We ran HSE06 on HgAg2SiTe2Se2 (space group C2, no. 5) (element: Ag) and found that its average binding energy of interstitial Ag is 0.02 eV, its volume expansion upon Ag insertion is 24.7 % and its calculated electronic band gap with the voids filled by Ag atoms is 2.16 eV.